{"compound": "(10-10) Cu3 Ga6 La2 surface", "space_group": "P-62m, no. 189", "system": "t_film = 6.6 Å", "method": "r2SCAN meta-GGA", "mean distance to the nearest neighbour [Å]": 2.532, "distance between the film's outermost nuclei [Å]": 4.347, "shortest distance between two atoms [Å]": 2.315}